Within PBE+D3(BJ), a 2D sheet of 2H-GaS (layer count 4) is found to have a mean distance to the nearest neighbour of 2.341 Å, a height between the outermost atoms of 27.70 Å and a mean spacing of the layers of 7.689 Å.

Within DFT (PBEsol), hexagonal BiNa3(10-10) surface in P6_3/mmc (thickness t = 14.0 Å) is found to have a mean distance to the nearest neighbour of 3.038 Å, a distance between the film's outermost nuclei of 12.25 Å and a shortest distance between two atoms of 2.912 Å.

ε-OTi(10-10) surface (thickness t = 15.6 Å) was studied in DFT-LDA, where its mean distance to the nearest neighbour equals 1.987 Å, its distance between the film's outermost nuclei equals 13.85 Å and its shortest distance between two atoms equals 1.943 Å.

CdTe2Zn(11-20) surface in R3m (thickness t = 4.5 Å) was studied in DFT (PBE), where its mean distance to the nearest neighbour equals 2.653 Å, its distance between the film's outermost nuclei equals 2.948 Å and its shortest distance between two atoms equals 2.597 Å.

Within PBE+D3(BJ), a 2D sheet of MoNbS4 in C2/m (layer count 2) is found to have a mean distance to the nearest neighbour of 2.417 Å, a height between the outermost atoms of 9.108 Å and a mean spacing of the layers of 5.959 Å.

A 2D sheet of 3R-MoS2 in R3m (layer count 2) was studied in r2SCAN+D3(BJ), where its mean distance to the nearest neighbour equals 2.401 Å, its height between the outermost atoms equals 9.282 Å and its mean spacing of the layers equals 6.173 Å.

Within DFT (PBE), MoNb(010) surface in Cmmm (thickness t = 6.9 Å) is found to have a mean distance to the nearest neighbour of 2.738 Å, a distance between the film's outermost nuclei of 4.596 Å and a shortest distance between two atoms of 2.673 Å.

Within DFT (PBEsol), NiSi(001) surface in Pmmn (thickness t = 4.7 Å) is found to have a mean distance to the nearest neighbour of 2.317 Å, a distance between the film's outermost nuclei of 3.115 Å and a shortest distance between two atoms of 2.317 Å.

The (11-20) surface of Cd2HgSeTe2 in P3m1 (4.5 Å film) was studied in DFT (PBEsol), where its mean distance to the nearest neighbour equals 2.661 Å, its distance between the film's outermost nuclei equals 2.945 Å and its shortest distance between two atoms equals 2.570 Å.

AsGa5Sb4(100) surface in I-4m2 (thickness t = 8.7 Å) was studied in DFT (PBE), where its mean distance to the nearest neighbour equals 2.621 Å, its distance between the film's outermost nuclei equals 7.535 Å and its shortest distance between two atoms equals 2.466 Å.

Within DFT (PBEsol), the (001) surface of BaAg2TiSe4 in I222 (4.2 Å film) is found to have a mean distance to the nearest neighbour of 2.546 Å, a distance between the film's outermost nuclei of 2.743 Å and a shortest distance between two atoms of 2.425 Å.

Within DFT (PBEsol), AlCNbTi(11-20) surface in P-3m1 (thickness t = 7.7 Å) is found to have a mean distance to the nearest neighbour of 2.245 Å, a distance between the film's outermost nuclei of 6.105 Å and a shortest distance between two atoms of 2.005 Å.

Within DFT (PBEsol), Ge2HfSi2Ti(100) surface in C2 (thickness t = 4.4 Å) is found to have a mean distance to the nearest neighbour of 2.543 Å, a distance between the film's outermost nuclei of 2.905 Å and a shortest distance between two atoms of 2.505 Å.

A 2D sheet of BiSbTe3 in C2/m (layer count 2) was studied in PBE+D3(BJ), where its mean distance to the nearest neighbour equals 3.034 Å, its height between the outermost atoms equals 17.58 Å and its mean spacing of the layers equals 10.11 Å.

As4Na4SbV(010) surface in I222 (thickness t = 14.0 Å) was studied in DFT (PBE), where its mean distance to the nearest neighbour equals 2.643 Å, its distance between the film's outermost nuclei equals 14.20 Å and its shortest distance between two atoms equals 2.301 Å.

A 2D sheet of Se3Zr in P2_1/m (layer count 1) was studied in PBE+D3(BJ), where its mean distance to the nearest neighbour equals 2.558 Å, its height between the outermost atoms equals 6.201 Å, its lattice constant a equals 3.724 Å and its lattice constant b equals 5.376 Å.